Calculated properties

Crystal, System, Method, Remark, Result
iodine-doped 2H-MoS2 (P63/mmc) at a doping level of 7.7×10²⁰ atoms/cm³ (2.08% S-site substitution), "bulk layered structure, periodically repeated neutral impurities, r2SCAN+rVV10 lattice of the pure host, spin-orbit coupling not included", r2SCAN on r2SCAN+rVV10 geometries, not checked against measurements; its carriers are neither clearly free nor bound, dopant-induced energy shift of the lowest level arising from conduction-band-edge splitting in the majority-spin channel -0.280 eV; spectral weight of the lowest majority-spin level of the split conduction band minimum 26 %; dopant-induced energy shift of the second-lowest level arising from conduction-band-edge splitting in the majority-spin channel -0.028 eV; majority-spin spectral weight of the second-lowest level of the split bottom of the conduction band 62 %
"substitutionally doped 2H-WSe2 (P63/mmc, Re on W, site fraction 12.5%, N_Re = 2.0×10²¹ cm⁻³)", "bulk vdW solid, neutral dopant array, undoped-host lattice parameters from r2SCAN+rVV10, site point group mm2, SOC off", LAK on r2SCAN+rVV10 geometries, "not checked against measurements; another form is close in energy, and other methods may prefer it; its carriers are neither clearly free nor bound; the conduction band edge is ill-defined", "spin-down (minority) shift on doping of the lowest branch of the split conduction band edge -0.389 eV; spectral weight of the lowest minority-spin CBM-derived level 44 %; doping-induced energy shift of the second-lowest CBM sublevel, minority spin 0.029 eV; spectral weight of the second-lowest CBM-derived level (minority spin) 16 %; doping-induced shift of the third-lowest level into which the conduction band edge splits, minority spin 0.330 eV; minority-spin spectral weight of the third-lowest split conduction-band-edge level 33 %"
β-Ga2O3 (C2/m) with 4.17% Ta occupancy of the Ga sublattice (N_Ta = 1.6×10²¹ cm⁻³), "neutral dopant in a periodic supercell, site coordinated by 6 O, undoped r2SCAN lattice parameters, Cs site symmetry, without SOC", HSE06 on r2SCAN geometries, not checked against measurements, dopant-induced energy shift of the lowest level arising from conduction-band-edge splitting in the majority-spin channel -0.653 eV; spectral weight of the lowest majority-spin level of the split conduction band minimum 8 %; dopant-induced energy shift of the second-lowest level arising from conduction-band-edge splitting in the majority-spin channel -0.086 eV; majority-spin spectral weight of the second-lowest level of the split bottom of the conduction band 90 %
GaAlAs2 (P-4m2) at a substitutional C doping level of 1.4×10²¹/cm³ (12.5% of Ga positions), "ordered alloy, periodic dopants in charge state q = 0, undoped lattice parameters from r2SCAN, w/o SOC", r²SCAN, not checked against measurements; its carriers are neither clearly free nor bound; the conduction band edge is ill-defined, doping-induced shift of the lowest level of the split conduction band edge -0.977 eV; spectral weight of the lowest level formed by splitting of the conduction band edge Ec 30 %; doping-induced energy shift of the second level from the bottom of the split CB edge manifold -0.095 eV; fraction of conduction-band-edge spectral weight in the second lowest of the split levels 46 %; doping-induced shift of the third-lowest sublevel of the split conduction band edge 0.693 eV; spectral weight of level 3 (third-lowest in energy) of the split conduction band edge 13 %
"C-substituted AlSb (F-43m, 1.56% C occupancy on the Al site, 2.7×10²⁰ cm⁻³)", "periodic doping, neutral charge state, lattice vectors held at pristine r2SCAN+rVV10 values, SOC off", TASK on r2SCAN geometries, not checked against measurements, dopant-induced energy shift of the lowest level arising from conduction-band-edge splitting in the majority-spin channel -0.063 eV; spectral weight of the lowest majority-spin level of the split conduction band minimum 66 %; dopant-induced energy shift of the second-lowest level arising from conduction-band-edge splitting in the majority-spin channel 0.133 eV; majority-spin spectral weight of the second-lowest level of the split bottom of the conduction band 29 %
zirconium-doped 2H-MoTe2 (P63/mmc) at a doping level of 5.4×10²⁰ atoms/cm³ (4.17% Mo-site substitution), "bulk vdW solid, neutral dopant array, undoped-host lattice parameters from r2SCAN+rVV10, site point group mm2, SOC off", TASK on r2SCAN+rVV10 geometries, "not checked against measurements; another form is close in energy, and other methods may prefer it", "dopant-induced energy shift of the lowest level arising from conduction-band-edge splitting in the majority-spin channel -0.386 eV; spectral weight of the lowest majority-spin level of the split conduction band minimum 7 %; dopant-induced energy shift of the second-lowest level arising from conduction-band-edge splitting in the majority-spin channel -0.050 eV; majority-spin spectral weight of the second-lowest level of the split bottom of the conduction band 21 %; doping-induced shift of the third-lowest level into which the conduction band edge splits, majority spin 0.015 eV; majority-spin weight of the third-lowest level split from the CBM 51 %"
"thallium-doped diamond (Fd-3m, 1.56% of C sites substituted, 2.8×10²¹ cm⁻³)", "periodically repeated neutral dopants, lattice constants fixed at the undoped r2SCAN values, no SOC", TASK on r2SCAN geometries, not checked against measurements, "spin-down (minority) shift on doping of the lowest branch of the split conduction band edge 0.039 eV; spectral weight of the lowest minority-spin CBM-derived level 58 %; doping-induced energy shift of the second-lowest CBM sublevel, minority spin 0.084 eV; spectral weight of the second-lowest CBM-derived level (minority spin) 28 %"
"Sn-doped γ-InSe (space group R3m), 6.25% Sn on the In sublattice, 1.1×10²¹ cm⁻³", "bulk vdW solid, neutral dopant array, site coordinated by 3 Se plus 1 In in the upper half of the layer (z), undoped-host lattice parameters from r2SCAN+rVV10, site point group 3m, SOC off", TASK on r2SCAN+rVV10 geometries, "not checked against measurements; another form is close in energy, and other methods may prefer it; its carriers are neither clearly free nor bound; the conduction band edge is ill-defined", "spin-down (minority) shift on doping of the lowest branch of the split conduction band edge -0.572 eV; spectral weight of the lowest minority-spin CBM-derived level 34 %; doping-induced energy shift of the second-lowest CBM sublevel, minority spin 0.121 eV; spectral weight of the second-lowest CBM-derived level (minority spin) 63 %"
InGaZnO4 (R3m) with P on 11.1% of the Zn sites (1.4×10²¹ cm⁻³), "crystal with Ga and Zn in separate layers, periodic array of neutral dopants, at the undoped r2SCAN lattice, site symmetry m, no spin-orbit coupling", HSE06 on r2SCAN geometries, "not checked against measurements; the host is distorted throughout the cell; another form is close in energy, and other methods may prefer it", doping-induced shift of the lowest level of the split conduction band edge -1.585 eV; spectral weight of the lowest level formed by splitting of the conduction band edge Ec 21 %; doping-induced energy shift of the second level from the bottom of the split CB edge manifold 0.107 eV; fraction of conduction-band-edge spectral weight in the second lowest of the split levels 74 %
"Se-substituted SiGe (F-43m, 3.12% Se occupancy on the Ge site, 7.3×10²⁰ cm⁻³)", "ordered alloy, periodic dopants in charge state q = 0, undoped lattice parameters from r2SCAN, w/o SOC", HSE06 on r2SCAN geometries, not checked against measurements; its carriers are neither clearly free nor bound; the conduction band edge is ill-defined, doping-induced shift of the lowest level of the split conduction band edge -0.339 eV; spectral weight of the lowest level formed by splitting of the conduction band edge Ec 45 %; doping-induced energy shift of the second level from the bottom of the split CB edge manifold 0.015 eV; fraction of conduction-band-edge spectral weight in the second lowest of the split levels 24 %; doping-induced shift of the third-lowest sublevel of the split conduction band edge 0.248 eV; spectral weight of level 3 (third-lowest in energy) of the split conduction band edge 29 %
BP (F-43m) with a substitutional carbon concentration of 1.3×10²¹ cm⁻³ (3.12% of the boron sublattice), "periodically repeated neutral dopants, lattice constants fixed at the undoped r2SCAN values, no SOC", r²SCAN, not checked against measurements, doping-induced shift of the lowest level of the split conduction band edge -0.154 eV; spectral weight of the lowest level formed by splitting of the conduction band edge Ec 79 %; doping-induced energy shift of the second level from the bottom of the split CB edge manifold 0.042 eV; fraction of conduction-band-edge spectral weight in the second lowest of the split levels 15 %
P63mc phase of ZnO incorporating 2.6×10²¹ Mo atoms per cm³ in place of 6.25% of its Zn atoms, "periodic charge-neutral dopants, lattice of the undoped crystal from r2SCAN, site point group m, no spin-orbit coupling", HSE06 on r2SCAN geometries, "not checked against measurements; another form is close in energy, and other methods may prefer it; the conduction band edge is ill-defined", dopant-induced energy shift of the lowest level arising from conduction-band-edge splitting in the majority-spin channel -0.535 eV; spectral weight of the lowest majority-spin level of the split conduction band minimum 70 %; dopant-induced energy shift of the second-lowest level arising from conduction-band-edge splitting in the majority-spin channel 0.180 eV; majority-spin spectral weight of the second-lowest level of the split bottom of the conduction band 22 %
ZnSe (F-43m) with In on 6.25% of the Zn sites (1.4×10²¹ cm⁻³), "periodic array of neutral dopants, at the undoped r2SCAN lattice, no spin-orbit coupling", TASK on r2SCAN geometries, not checked against measurements; its carriers are neither clearly free nor bound; the conduction band edge is ill-defined, dopant-induced energy shift of the lowest level arising from conduction-band-edge splitting in the majority-spin channel -0.687 eV; spectral weight of the lowest majority-spin level of the split conduction band minimum 58 %; dopant-induced energy shift of the second-lowest level arising from conduction-band-edge splitting in the majority-spin channel 0.484 eV; majority-spin spectral weight of the second-lowest level of the split bottom of the conduction band 41 %
InSb (F-43m) with O on 1.56% of the Sb sites (2.3×10²⁰ cm⁻³), "periodic array of neutral dopants, at the undoped r2SCAN+rVV10 lattice, no spin-orbit coupling", r²SCAN, not checked against measurements; the conduction band edge is ill-defined, doping-induced shift of the lowest level of the split conduction band edge -0.635 eV; spectral weight of the lowest level formed by splitting of the conduction band edge Ec 38 %; doping-induced energy shift of the second level from the bottom of the split CB edge manifold 0.284 eV; fraction of conduction-band-edge spectral weight in the second lowest of the split levels 57 %
"substitutionally doped 2H-MoS2 (P63/mmc, I on S, site fraction 6.25%, N_I = 2.3×10²¹ cm⁻³)", "bulk layered structure, periodically repeated neutral impurities, r2SCAN+rVV10 lattice of the pure host, spin-orbit coupling not included", TASK on r2SCAN+rVV10 geometries, not checked against measurements; its carriers are neither clearly free nor bound, doping-induced shift of the lowest level of the split conduction band edge -0.530 eV; spectral weight of the lowest level formed by splitting of the conduction band edge Ec 24 %; doping-induced energy shift of the second level from the bottom of the split CB edge manifold -0.132 eV; fraction of conduction-band-edge spectral weight in the second lowest of the split levels 54 %
"Pb-doped InGaZnO4 (R3m, 25% of In sites substituted, 3.1×10²¹ cm⁻³)", "layered Ga/Zn ordering, periodically repeated neutral impurities, r2SCAN lattice of the pure host crystal, spin-orbit coupling not included", HSE06 on r2SCAN geometries, not checked against measurements; its carriers are neither clearly free nor bound; the conduction band edge is ill-defined, dopant-induced energy shift of the lowest level arising from conduction-band-edge splitting in the majority-spin channel -1.710 eV; spectral weight of the lowest majority-spin level of the split conduction band minimum 55 %; dopant-induced energy shift of the second-lowest level arising from conduction-band-edge splitting in the majority-spin channel 1.080 eV; majority-spin spectral weight of the second-lowest level of the split bottom of the conduction band 44 %
InAlP2 (P-4m2) with S on 6.25% of the P sites (1.4×10²¹ cm⁻³), "ordered alloy, periodic array of neutral dopants, at the undoped r2SCAN lattice, no spin-orbit coupling", LAK on r2SCAN geometries, not checked against measurements, doping-induced shift of the lowest level of the split conduction band edge -0.223 eV; spectral weight of the lowest level formed by splitting of the conduction band edge Ec 38 %; doping-induced energy shift of the second level from the bottom of the split CB edge manifold 0.042 eV; fraction of conduction-band-edge spectral weight in the second lowest of the split levels 50 %; doping-induced shift of the third-lowest sublevel of the split conduction band edge 0.165 eV; spectral weight of level 3 (third-lowest in energy) of the split conduction band edge 11 %
"Se-substituted Si (Fd-3m, dopant site fraction 3.12%, dopant density 1.5×10²¹ cm⁻³)", "periodically repeated neutral dopants, lattice constants fixed at the undoped r2SCAN values, no SOC", HSE06 on r2SCAN geometries, not checked against measurements; its carriers are neither clearly free nor bound; the conduction band edge is ill-defined, doping-induced shift of the lowest level of the split conduction band edge -0.466 eV; spectral weight of the lowest level formed by splitting of the conduction band edge Ec 56 %; doping-induced energy shift of the second level from the bottom of the split CB edge manifold 0.191 eV; fraction of conduction-band-edge spectral weight in the second lowest of the split levels 38 %
GaAlAs2 (P-4m2) with Zn on 6.25% of the Ga sites (6.8×10²⁰ cm⁻³), "ordered alloy, periodic array of neutral dopants, at the undoped r2SCAN lattice, no spin-orbit coupling", TASK on r2SCAN geometries, not checked against measurements, doping-induced shift of the lowest level of the split conduction band edge 0.043 eV; spectral weight of the lowest level formed by splitting of the conduction band edge Ec 50 %; doping-induced energy shift of the second level from the bottom of the split CB edge manifold 0.094 eV; fraction of conduction-band-edge spectral weight in the second lowest of the split levels 37 %
HfS2 in space group P-3m1 doped to 1.7×10²¹ cm⁻³ with Nb on the Hf sublattice (11.1% of sites), "bulk layered structure, periodically repeated neutral impurities, r2SCAN+rVV10 lattice of the pure host, spin-orbit coupling not included", HSE06 on r2SCAN+rVV10 geometries, not checked against measurements; its carriers are neither clearly free nor bound; the conduction band edge is ill-defined, "dopant-induced energy shift of the lowest level arising from conduction-band-edge splitting in the majority-spin channel -0.806 eV; spectral weight of the lowest majority-spin level of the split conduction band minimum 45 %; dopant-induced energy shift of the second-lowest level arising from conduction-band-edge splitting in the majority-spin channel 0.016 eV; majority-spin spectral weight of the second-lowest level of the split bottom of the conduction band 19 %; doping-induced shift of the third-lowest level into which the conduction band edge splits, majority spin 0.375 eV; majority-spin weight of the third-lowest level split from the CBM 33 %"
P63mc phase of ZnO incorporating 2.6×10²¹ Bi atoms per cm³ in place of 6.25% of its Zn atoms, "periodically repeated neutral dopants, lattice constants fixed at the undoped r2SCAN values, no SOC", LAK on r2SCAN geometries, not checked against measurements, doping-induced shift of the lowest level of the split conduction band edge -2.052 eV; spectral weight of the lowest level formed by splitting of the conduction band edge Ec 26 %; doping-induced energy shift of the second level from the bottom of the split CB edge manifold 0.643 eV; fraction of conduction-band-edge spectral weight in the second lowest of the split levels 62 %
"Ga-substituted ZnSe (F-43m, 3.12% Ga occupancy on the Zn site, 6.9×10²⁰ cm⁻³)", "periodically repeated neutral dopants, lattice constants fixed at the undoped r2SCAN values, no SOC", r²SCAN, not checked against measurements; its carriers are neither clearly free nor bound; the conduction band edge is ill-defined, dopant-induced energy shift of the lowest level arising from conduction-band-edge splitting in the majority-spin channel -0.268 eV; spectral weight of the lowest majority-spin level of the split conduction band minimum 73 %; dopant-induced energy shift of the second-lowest level arising from conduction-band-edge splitting in the majority-spin channel 0.434 eV; majority-spin spectral weight of the second-lowest level of the split bottom of the conduction band 26 %
"4H-SiC:Zn (P63mc, [Zn] = 3.0×10²¹ cm⁻³, 6.25% of Si sites)", "neutral dopant in a periodic supercell, hexagonal site with 4 C neighbors, undoped r2SCAN lattice parameters, 3m site symmetry, without SOC", LAK on r2SCAN geometries, "not checked against measurements; another form is close in energy, and other methods may prefer it; its carriers are neither clearly free nor bound", "spin-down (minority) shift on doping of the lowest branch of the split conduction band edge 0.058 eV; spectral weight of the lowest minority-spin CBM-derived level 23 %; doping-induced energy shift of the second-lowest CBM sublevel, minority spin 0.176 eV; spectral weight of the second-lowest CBM-derived level (minority spin) 35 %; doping-induced shift of the third-lowest level into which the conduction band edge splits, minority spin 0.470 eV; minority-spin spectral weight of the third-lowest split conduction-band-edge level 26 %"
GaAlAs2 (P-4m2) at a substitutional O doping level of 1.4×10²¹/cm³ (6.25% of As positions), "ordered alloy, periodic array of neutral dopants, at the undoped r2SCAN lattice, site symmetry mm2, no spin-orbit coupling", r²SCAN, "not checked against measurements; another form is close in energy, and other methods may prefer it; the conduction band edge is ill-defined", "dopant-induced energy shift of the lowest level arising from conduction-band-edge splitting in the majority-spin channel -1.018 eV; spectral weight of the lowest majority-spin level of the split conduction band minimum 22 %; dopant-induced energy shift of the second-lowest level arising from conduction-band-edge splitting in the majority-spin channel -0.151 eV; majority-spin spectral weight of the second-lowest level of the split bottom of the conduction band 31 %; doping-induced shift of the third-lowest level into which the conduction band edge splits, majority spin 0.465 eV; majority-spin weight of the third-lowest level split from the CBM 16 %"